r2SCAN run on CoFeZr [No. 74] finished: unscreened intraband plasma energy = 3.53 eV, lowest principal unscreened plasma frequency = 3.45 eV, first (lowest) plasmon energy = 17.05 eV, percentage of solar radiation absorbed by an opaque slab = 40 %, luminous transmittance of a 10 nm thick film = 16 %, width of the energy range where the principal components of Re ε differ in sign = 0.00 eV
r2SCAN run on AuCu2Ge4 [No. 12] finished: electronic density of states at the Fermi level N(EF) = 0.36 per eV per atom
r2SCAN run on GaAuLa [No. 62] finished: computed band-gap energy = 0.00 eV
r2SCAN run on Co21Ge2B6 [No. 225] finished: site-resolved magnetic moment (Ge) = -0.03 μB, site-resolved magnetic moment (B) = -0.09 μB